Simulation summary

Task: estimate the r2SCAN meta-GGA result for the (100) surface of TaRh2Zn (I4/mmm) (4.1 Å film).
Answer: DOS within ~0.2 eV of EF 0.766 states/eV per atom

Q: What does DFT (PBEsol) give for Sc9Bi3C2N (#164)?
A: The theoretical band gap Eg is 0.0 eV.

Task: estimate the DFT-LDA result for a thin (100)-oriented layer of HfZrMo (thickness ≈ 8 Å, Ti substituted for the outermost Zr).
Answer: work function Φ 3.1 eV

Task: estimate the DFT (PBEsol) result for the (110) surface of YHf4Co5 (P4/mmm) (8.9 Å film).
Answer: work function Φ 3.9 eV